DFT results

Compound & Space group & Case & Functional & Remark & Result \\
\hline
Au1 Cu1 Ge2 Sr1 & I-4m2 & - & HSE06 hybrid DFT & - & density of states within about 0.4 eV of the Fermi energy 0.272 states/eV per atom \\
Ti2PdSi2 & P4/mbm & neutral Pd vacancy, 30-atom cell & r2SCAN meta-GGA & - & density of states within about 0.4 eV of the Fermi energy 0.599 states/eV per atom \\
Al4 Fe1 Sc2 Si2 & I4/mmm & - & DFT-LDA & - & density of states within about 0.4 eV of the Fermi energy 0.435 states/eV per atom \\
Cu2 Nb1 Pt5 & C2/m & neutral niobium on the platinum site (next to 4 Nb and 8 Pt), 32-atom cell & BEEF-vdW & - & density of states within about 0.4 eV of the Fermi energy 0.599 states/eV per atom \\
Au6 Bi1 Sn2 & C2/c & - & DFT (PBEsol) & - & density of states within about 0.4 eV of the Fermi energy 0.375 states/eV per atom \\
Hf3 N4 Ti1 & Cmmm & - & DFT (PBEsol) & - & density of states within about 0.4 eV of the Fermi energy 0.376 states/eV per atom \\
pentatantalum trisilicide & Fmmm & tin atom occupying a silicon lattice site (site 1 of 3), 1 in 12 & MS-PBEl & - & density of states within about 0.4 eV of the Fermi energy 0.360 states/eV per atom \\
Mo3 Se3 Te5 V1 & P3m1 & - & rVV10 & - & density of states within about 0.4 eV of the Fermi energy 0.193 states/eV per atom; electron spin polarization in an energy window around EF -19.89 %; maximum local spin moment 0.882 μB \\
Ge2 La5 Sn1 & Fmmm & neutral missing lanthanum atom (14-fold site), 32-atom cell & DFT (PBEsol) & - & density of states within about 0.4 eV of the Fermi energy 1.032 states/eV per atom \\
Mg3Pt3Zn2 & P63/mcm & Ga substituting for Zn, 1 in 8 & DFT-LDA & - & density of states within about 0.4 eV of the Fermi energy 0.372 states/eV per atom \\
A15 trivanadium silicide & Pm-3n & molybdenum atom occupying a silicon lattice site, 1 in 8 & DFT (PBEsol) & - & density of states within about 0.4 eV of the Fermi energy 1.128 states/eV per atom \\
CsCl-type TiRu & - & aluminum atom occupying a ruthenium lattice site, 1 in 16 & HSE06 hybrid DFT & - & density of states within about 0.4 eV of the Fermi energy 0.191 states/eV per atom \\
Fe5Si3 & P63/mcm & Mo substituting for Fe (15-fold site), 1 in 20 & DFT-LDA & doubtful: the cells may differ in a second way, such as a distortion that only some of them made, so their differences needn't come from the stated change & density of states within about 0.4 eV of the Fermi energy 1.008 states/eV per atom; electron spin polarization in an energy window around EF -30.89 %; total spin magnetic moment of the cell 26.8 μB; maximum local spin moment 2.315 μB \\
C1 Hf1 S1 Zr1 & P-3m1 & selenium atom occupying a sulfur lattice site, 1 in 8 & DFT (PBEsol) & - & density of states within about 0.4 eV of the Fermi energy 0.209 states/eV per atom \\
Mo1 Ta7 & Pmmm & niobium atom occupying a tantalum lattice site (site 4 of 5), 1 in 28 & HSE06 hybrid DFT & - & density of states within about 0.4 eV of the Fermi energy 0.907 states/eV per atom \\
lautite (CuAsS) & - & chlorine atom occupying a sulfur lattice site, 1 in 8 & HSE12 & - & density of states within about 0.4 eV of the Fermi energy 0.117 states/eV per atom \\
Ge1 Ni1 Ta1 & P-62m & neutral nickel on the tantalum site, 27-atom cell & DFT (PBEsol) & - & density of states within about 0.4 eV of the Fermi energy 0.672 states/eV per atom \\
C1 Ge1 Si1 & I-4m2 & gallium atom occupying a silicon lattice site, 1 in 10 & r2SCAN meta-GGA & - & density of states within about 0.4 eV of the Fermi energy 0.102 states/eV per atom \\
C3 Sb1 Ti4 & P6_3/mmc & phosphorus atom occupying a carbon lattice site (site 1 of 2), 5.56% P & MVS & - & density of states within about 0.4 eV of the Fermi energy 0.426 states/eV per atom \\
Mg4 Sc1 Zn5 & P4/mmm & neutral zinc on the scandium site, 40-atom cell & HSE06 hybrid DFT & - & density of states within about 0.4 eV of the Fermi energy 0.307 states/eV per atom \\
Ba1 P4 Pd2 & I4/mmm & - & r2SCAN meta-GGA & - & density of states within about 0.4 eV of the Fermi energy 0.261 states/eV per atom \\
Ag1 Cu5 Pd2 & I4/mmm & gold atom occupying a copper lattice site (next to 2 Ag, 6 Cu and 4 Pd), 1 in 20 & HSE06 hybrid DFT & - & density of states within about 0.4 eV of the Fermi energy 0.232 states/eV per atom \\
Ba2 Mg17 & R-3m & potassium atom occupying a barium lattice site, 1 in 4 & DFT-LDA & - & density of states within about 0.4 eV of the Fermi energy 0.524 states/eV per atom \\
SrCaIr4In4 & Cmmm & - & DFT (PBEsol) & - & density of states within about 0.4 eV of the Fermi energy 0.501 states/eV per atom; ΔE_mix vs. I4/mmm SrIr2In2 and I4/mmm CaIr2In2 0.869 meV atom⁻¹ \\